1. amorphous indium gallium zinc oxide with an atomic ratio of In:Ga:Zn = 2:1:3, Zn atom (bonded to 4 O; 3.83 Å from the defect) at an O vacancy (charge 0; the missing O was bonded to 1 In and 2 Zn; nearest metals Zn at 1.2 Å, In at 1.8 Å, Zn at 2.5 Å, Zn at 3.3 Å and Zn at 3.3 Å): DFT (r2SCAN) (remark: such values missed their lab check; a learned potential made the glass) C_Q(⁶⁷Zn) 25.0 MHz, asymmetry parameter η of the electric field gradient tensor 0.55
2. amorphous In-Zn oxide (In:Zn = 1:2), Zn atom (bonded to 4 O at 1.94 to 2.17 Å), defect-free, quenched sample 3: r²SCAN with semicore states (remark: such values missed their lab check; a learned potential made the glass) C_Q(⁶⁷Zn) 22.9 MHz
3. a-InZnO (In:Zn = 1:5), Zn atom (bonded to 4 O at 1.94 to 2.08 Å), sample 5, generated by quenching, no defect introduced: r²SCAN with semicore states (remark: such values missed their lab check; a learned potential made the glass; the sign means little, as η is near 1) C_Q(⁶⁷Zn) -16.9 MHz
4. a-GaZnO (Ga:Zn = 1:2), Zn atom (bonded to 4 O; 3.49 Å from the defect) at an O vacancy holding one H (charge +1; as H on metal; the missing O was bonded to 1 Ga and 2 Zn; nearest metals Ga at 1.7 Å, Zn at 2.0 Å, Zn at 2.1 Å, Ga at 3.0 Å and Zn at 3.4 Å): DFT (r2SCAN) (remark: such values missed their lab check; a learned potential made the glass) C_Q(⁶⁷Zn) 22.6 MHz, asymmetry parameter η of the electric field gradient tensor 0.60
5. a-InZnO (In:Zn = 2:1), Zn atom (bonded to 4 O; to 5 O without the defect; 3.58 Å from the defect) at interstitial H (charge -1; as H on metal; nearest metals In at 2.0 Å, In at 2.1 Å, In at 2.8 Å, In at 3.0 Å and Zn at 3.0 Å): DFT (r2SCAN) (remark: such values missed their lab check; a learned potential made the glass; usually not the lowest form at this charge; includes a lasting rearrangement of the glass) C_Q(⁶⁷Zn) -23.8 MHz, asymmetry parameter η of the electric field gradient tensor 0.61
6. amorphous indium gallium zinc oxide with an atomic ratio of In:Ga:Zn = 1:1:4, Zn atom (bonded to 4 O at 1.91 to 2.08 Å), sample 5, generated by quenching, no defect introduced: r²SCAN with semicore states (remark: such values missed their lab check; a learned potential made the glass) C_Q(⁶⁷Zn) 24.9 MHz
7. amorphous In-Zn oxide (In:Zn = 1:3), Zn atom (bonded to 4 O; 3.61 Å from the defect) at an O vacancy (charge +2; the missing O was bonded to 1 In and 3 Zn; nearest metals Zn at 2.1 Å, Zn at 2.1 Å, In at 2.5 Å, Zn at 2.8 Å and In at 3.3 Å): DFT (r2SCAN) (remark: such values missed their lab check; a learned potential made the glass) C_Q(⁶⁷Zn) 26.0 MHz, asymmetry parameter η of the electric field gradient tensor 0.30
8. a-GaZnO (Ga:Zn = 1:5), Zn atom (bonded to 4 O; 3.74 Å from the defect) at an O vacancy (charge +2; the missing O was bonded to 1 Ga and 3 Zn; nearest metals Zn at 1.8 Å, Zn at 2.1 Å, Zn at 2.3 Å, Ga at 2.5 Å and Zn at 3.2 Å): HSE06 on r²SCAN geometries (remark: such values missed their lab check; a learned potential made the glass) C_Q(⁶⁷Zn) 16.2 MHz